## K2MgF4 (space group I4/mmm)
PBEsol results
PBEsol percentage of the other modes' thermal expansion cancelled at 300 K by phonons that stiffen on expansion: 0.0 %

## Li₅Cu₃S₄ (space group No. 6)
PBEsol results
PBEsol percentage of the other modes' thermal expansion cancelled at 300 K by phonons that stiffen on expansion: 0.0 %